Simulation summary

Within PBEsol, a neutral missing Ga atom (VGa) (site 1 of 2) in GaInN₂ (Pc) (relative to the pure elements, supercell of 32 atoms) is found to have a defect formation energy of 7.46 eV.

A neutral Cu vacancy (site 3 of 3) in Ba2Cu4GeSb3 (P-4m2) (30-atom cell, from the pure elements) was studied in PBEsol, where its defect formation energy equals 0.61 eV.

Within HSE06, neutral H at an interstitial site (Hᵢ) in Ga₃Mo (P4₂/mnm) (32-atom supercell, Ga-rich conditions) (remark: doubtful: it includes the strain energy of another functional's geometry) is found to have a defect formation energy of 0.31 eV.

Within SevenNet-l3i5 (machine-learned potential), neutral antisite Yb on the Zn sublattice (YbZn) (site 1 of 3) in Zn₁₁Yb (I4₁/amd) (24-atom supercell, Yb-rich conditions) is found to have a defect formation energy of -0.60 eV.

A neutral missing Ge atom (VGe) (site 2 of 3) in Ni₃CuY₂Ge₄ (P4̄m2) (relative to the pure elements, supercell of 30 atoms) was studied in r2SCAN+rVV10, where its defect formation energy equals 1.84 eV.

Within HSE06, a neutral missing Te atom (VTe) in Pb₇Se₅Te₂ (C2/m) (relative to the pure elements, supercell of 42 atoms) (remark: doubtful: it includes the strain energy of another functional's geometry) is found to have a defect formation energy of 2.21 eV.

Neutral H at an interstitial site (Hᵢ) in Ir₃Ca₂Si (R3̄m) (relative to the pure elements, supercell of 24 atoms) was studied in TPSS (remark: doubtful: it includes the strain energy of another functional's geometry), where its defect formation energy equals 0.06 eV.

Within r2SCAN+D4, a neutral missing Al atom (VAl) (site 2 of 2) in AlGaIn₂P₄ (Pm) (relative to the pure elements, supercell of 32 atoms) (remark: doubtful: the cell, or its vacuum, may be too small for this result) is found to have a defect formation energy of 4.23 eV.

A neutral Ca vacancy in Rb2CaMgSb2 (P-4m2) (24-atom cell, from the pure elements) was studied in r²SCAN, where its defect formation energy equals 3.91 eV.

A neutral missing S atom (VS) (site 2 of 6) in Sn₃Ti₂S₆Se₄ (P3m1) (relative to the pure elements, supercell of 45 atoms) was studied in mBEEF (remark: doubtful: it includes the strain energy of another functional's geometry), where its defect formation energy equals 1.72 eV.

Within r²SCAN, a neutral missing S atom (VS) (site 1 of 2) in La₈P₄S₃ (C2/m) (relative to the pure elements, supercell of 30 atoms) is found to have a defect formation energy of 5.40 eV.

Neutral antisite Cl on the N sublattice (ClN) in Ca₂NCl (P6₃/mmc) (relative to the pure elements, supercell of 32 atoms) was studied in r2SCAN+D4, where its defect formation energy equals 1.40 eV.

A neutral missing Al atom (VAl) (site 2 of 3) in Al₄Ga₃ZnBa₂ (P4̄m2) (relative to the pure elements, supercell of 30 atoms) was studied in optPBE-vdW (remark: doubtful: it includes the strain energy of another functional's geometry), where its defect formation energy equals 0.89 eV.

Within r2SCAN+rVV10, a neutral missing Cu atom (VCu) in In₂CuSe₃Cl (P1) (relative to the pure elements, supercell of 35 atoms) (remark: doubtful: it includes the strain energy of another functional's geometry) is found to have a defect formation energy of 0.97 eV.

Within mBEEF, the neutral N self-interstitial (Nᵢ) in V₂Ti₂C₃N (R3̄m) (relative to the pure elements, supercell of 32 atoms) (remark: doubtful: it includes the strain energy of another functional's geometry) is found to have a defect formation energy of 3.80 eV.

A neutral missing Co atom (VCo) in Al₃Ni₃PtCo (P4mm) (relative to the pure elements, supercell of 32 atoms) was studied in BEEF-vdW (remark: doubtful: it includes the strain energy of another functional's geometry), where its defect formation energy equals 1.23 eV.

Within r²SCAN, a neutral missing Mg atom (VMg) in Ti₂Zr₃Mg (P4/mmm) (relative to the pure elements, supercell of 24 atoms) is found to have a defect formation energy of 1.88 eV.

A neutral missing Hf atom (Va(Hf)) (next to 3 Hf, 1 Mo and 12 V) in MoV₈Hf₃ (Cm) (relative to the pure elements, supercell of 36 atoms) was studied in PET-MAD-S 1.6 (machine-learned potential), where its defect formation energy equals 4.38 eV.

A neutral P vacancy (site 3 of 7) in Ga5Al2P7 (R3m) (42-atom cell, from the pure elements) was studied in PET-OMat-S (machine-learned potential), where its defect formation energy equals 3.13 eV.

Within PBEsol, neutral N at an interstitial site (Nᵢ) in Pt₂GeSi (P2₁/m) (relative to the pure elements, supercell of 32 atoms) is found to have a defect formation energy of 1.94 eV.

Within PBEsol, neutral antisite Ga on the N sublattice (GaN) in Al₂GaInN₄ (I4̄2m) (relative to the pure elements, supercell of 40 atoms) is found to have a defect formation energy of 6.69 eV.

Within HSE06, neutral antisite Zr on the Al sublattice (ZrAl) in AlTiZrSc (P4/nmm) (relative to the pure elements, supercell of 32 atoms) (remark: doubtful: it includes the strain energy of another functional's geometry) is found to have a defect formation energy of 1.72 eV.

A neutral missing La atom (VLa) in BiPd₆La (P4/mmm) (relative to the pure elements, supercell of 32 atoms) was studied in PBEsol, where its defect formation energy equals 4.77 eV.

A neutral Co vacancy in Ti2WCo (P4/mmm) (32-atom cell, from the pure elements) was studied in PBEsol, where its defect formation energy equals 1.96 eV.

A neutral Se-on-S antisite (site 3 of 9) in a sheet of HfSn4S9Se (30-atom cell, from the pure elements) was studied in PBEsol, where its defect formation energy equals 0.26 eV.

Within r²SCAN, a neutral Zn vacancy in LaZnSi (I-4m2) (30-atom cell, from the pure elements) is found to have a defect formation energy of 1.37 eV.

Neutral antisite Se on the Te sublattice (SeTe) (site 3 of 3) in Zn₃MgSeTe₃ (R3m) (relative to the pure elements, supercell of 32 atoms) was studied in MACE-MPA-0 (machine-learned potential), where its defect formation energy equals -0.38 eV.

Within HSE06, a neutral Cu-on-Sc antisite (14-fold site) in Sc4Rh3Cu (P4/mmm) (32-atom cell, from the pure elements) (remark: doubtful: it includes the strain energy of another functional's geometry) is found to have a defect formation energy of 1.67 eV.

Within PBEsol, a neutral Al vacancy (site 1 of 2) in Ga3Al4P7 (R3) (28-atom cell, from the pure elements) (remark: doubtful) is found to have a defect formation energy of 5.05 eV.

Within PET-MAD-S 1.6 (machine-learned potential), a neutral Te-on-Ti antisite (9-fold site) in Ti3Te2 (I4/mmm) (45-atom cell, Ti-rich) (remark: doubtful: it includes the strain energy of another functional's geometry) is found to have a defect formation energy of 2.52 eV.

Within r²SCAN, a neutral In vacancy in Y10In3Sn3 (P-62m) (32-atom cell, from the pure elements) is found to have a defect formation energy of 2.64 eV.

Neutral Cu at an interstitial site (Cuᵢ) in IrRbPoO₆ (P312) (relative to the pure elements, supercell of 27 atoms) was studied in r2SCAN-L (remark: doubtful: it includes the strain energy of another functional's geometry), where its defect formation energy equals 1.25 eV.